First-principles data

DFT-PBE gives the (100) surface plane of VCoSi (#62) (8.9 Å slab) a mean nearest-neighbour (NN) spacing of 2.337 Å, a slab thickness between the outermost nuclei of 8.737 Å and a shortest interatomic distance of 2.246 Å.
DFT-PBE gives the (010) surface of W3Mo2 (Fmmm) (9.0 Å film) a mean nearest-neighbour (NN) spacing of 2.688 Å, a slab thickness between the outermost nuclei of 6.609 Å and a shortest interatomic distance of 2.684 Å.
DFT-PBEsol gives the (100) surface plane of matlockite-type lanthanum oxychloride (6.1 Å slab) a mean nearest-neighbour (NN) spacing of 2.531 Å, a slab thickness between the outermost nuclei of 4.054 Å and a shortest interatomic distance of 2.264 Å.
DFT-PBEsol gives the (11$\bar{2}$0) surface plane of ferroelectric LN (#161) (10.3 Å slab) a mean nearest-neighbour (NN) spacing of 1.875 Å, a slab thickness between the outermost nuclei of 9.603 Å and a shortest interatomic distance of 1.764 Å.
DFT-PBE predicts that the (111) surface plane of TeS$_{3}$ (#229) (4.8 Å slab) has a mean nearest-neighbour (NN) spacing of 2.572 Å, a slab thickness between the outermost nuclei of 3.400 Å and a shortest interatomic distance of 2.494 Å.
DFT-PBEsol predicts that the (010) surface plane of ordered Ta$_{0.5}$Nb$_{0.5}$As$_{0.5}$P$_{0.5}$ (#44) (5.1 Å slab) has a mean nearest-neighbour (NN) spacing of 2.497 Å, a slab thickness between the outermost nuclei of 3.384 Å and a shortest interatomic distance of 2.444 Å.
DFT-PBEsol predicts that the (11-20) surface of Al2CS (R3m) (3.4 Å film) has a mean nearest-neighbour (NN) spacing of 1.919 Å, a slab thickness between the outermost nuclei of 2.310 Å and a shortest interatomic distance of 1.736 Å.
PBE+D3(BJ) gives a sheet of CuSiO$_{3}$ (copper metasilicate) (#51) (layer number N = 1) (remark: not the ground state) a mean nearest-neighbour (NN) spacing of 1.709 Å, a thickness between the outermost atoms of 6.139 Å, a unit-cell edge length a of 2.843 Å and a lattice parameter b of 6.704 Å.
DFT-PBEsol predicts that the (0001) surface of corundum-type In2O3 (R-3c) (14.6 Å film) has a mean nearest-neighbour (NN) spacing of 2.098 Å, a slab thickness between the outermost nuclei of 12.34 Å and a shortest interatomic distance of 1.993 Å.
DFT-PBE gives the (101) surface of theta-Al2Cu (I4/mcm) (9.5 Å film) a mean nearest-neighbour (NN) spacing of 2.518 Å, a slab thickness between the outermost nuclei of 8.223 Å and a shortest interatomic distance of 2.459 Å.
DFT-PBE predicts that the (010) surface plane of ordered Hf$_{0.5}$Zr$_{0.5}$O$_{2}$ (#11) (5.4 Å slab) has a mean nearest-neighbour (NN) spacing of 2.017 Å, a slab thickness between the outermost nuclei of 5.093 Å and a shortest interatomic distance of 1.926 Å.
DFT-PBEsol predicts that the (10$\bar{1}$0) surface plane of HgTe (mercuric telluride) (#154) (5.2 Å slab) has a mean nearest-neighbour (NN) spacing of 2.804 Å, a slab thickness between the outermost nuclei of 4.717 Å and a shortest interatomic distance of 2.764 Å.
DFT-PBE predicts that the (010) surface plane of PdNiGeSi (#31) (5.7 Å slab) has a mean nearest-neighbour (NN) spacing of 2.374 Å, a slab thickness between the outermost nuclei of 4.742 Å and a shortest interatomic distance of 2.297 Å.
DFT-PBE predicts that the (100) surface plane of ordered ZnS$_{0.8}$Te$_{0.2}$ (#119) (6.0 Å slab) has a mean nearest-neighbour (NN) spacing of 2.343 Å, a slab thickness between the outermost nuclei of 4.736 Å and a shortest interatomic distance of 2.297 Å.
DFT-PBEsol gives the (100) surface plane of Ni$_{3}$AuIn$_{2}$ (#107) (7.8 Å slab) a mean nearest-neighbour (NN) spacing of 2.521 Å, a slab thickness between the outermost nuclei of 6.740 Å and a shortest interatomic distance of 2.337 Å.
DFT-PBE predicts that the (11$\bar{2}$0) surface plane of ordered In$_{0.5}$Ga$_{0.5}$Bi (#156) (4.7 Å slab) has a mean nearest-neighbour (NN) spacing of 2.790 Å, a slab thickness between the outermost nuclei of 3.178 Å and a shortest interatomic distance of 2.747 Å.